{"compound": "La2Rh3GaSi4", "space_group": "P-4m2", "system": "neutral Rh vacancy (4-fold site), 30-atom cell, from the pure elements", "method": "HSE06", "remark": "doubtful: it includes the strain energy of another functional's geometry", "E_f [eV]": 1.73}
{"compound": "AlAu₈", "space_group": "C2/m", "system": "neutral vacant Au site (site 3 of 3), 27-atom cell, Au-rich", "method": "HSE06", "remark": "doubtful: it includes the strain energy of another functional's geometry", "E_f [eV]": 0.18}
{"compound": "Pd₉Nb₂Y", "space_group": "P4/mmm", "system": "neutral Nb-on-Pd antisite (site 3 of 4), 24-atom cell, from the pure elements", "method": "TM", "remark": "doubtful: it includes the strain energy of another functional's geometry", "E_f [eV]": 0.01}
{"compound": "PdSrSb", "space_group": "I4₁md", "system": "neutral vacant Sr site, 30-atom cell, from the pure elements", "method": "HSE06", "remark": "doubtful: it includes the strain energy of another functional's geometry", "E_f [eV]": 4.16}
{"compound": "ZrSeTe", "system": "neutral vacant Te site in a sheet, 48-atom cell, from the pure elements", "method": "r²SCAN", "E_f [eV]": 2.27}
{"compound": "GaBiO₃", "space_group": "P2₁/c", "system": "neutral vacant Ga site, 40-atom cell, from the pure elements", "method": "LDA", "remark": "doubtful: it includes the strain energy of another functional's geometry", "E_f [eV]": 7.80}
{"compound": "Au₂RhY", "space_group": "P4/mmm", "system": "neutral vacant Au site, 32-atom cell, from the pure elements", "method": "PET-MAD-S 1.6 (machine-learned potential)", "E_f [eV]": 1.47}
{"compound": "GaLaSe₂", "space_group": "C2", "system": "neutral vacant Ga site, 32-atom cell, from the pure elements", "method": "r²SCAN", "E_f [eV]": 0.58}
{"compound": "Cs2AgPbCl6", "space_group": "I4/m", "system": "neutral Ag-on-Cl antisite, 40-atom cell, from the pure elements", "method": "PET-MAD-S 1.6 (machine-learned potential)", "E_f [eV]": 0.98}
{"compound": "W₂Ta₂S₃Se₅", "space_group": "P3m1", "system": "neutral S-on-W antisite (site 2 of 2), 36-atom cell, from the pure elements", "method": "optB88-vdW", "remark": "doubtful: it includes the strain energy of another functional's geometry", "E_f [eV]": 4.45}
{"compound": "La2Ni2GeAs", "space_group": "P-6m2", "system": "neutral Ge interstitial, 24-atom cell, from the pure elements", "method": "optB86b-vdW", "remark": "doubtful: it includes the strain energy of another functional's geometry", "E_f [eV]": 0.44}
{"compound": "Ni₃RuY₄", "space_group": "P4/mmm", "system": "neutral vacant Y site (next to 4 Ni and 4 Ru), 32-atom cell, from the pure elements", "method": "HSE06", "remark": "doubtful: it includes the strain energy of another functional's geometry", "E_f [eV]": 4.04}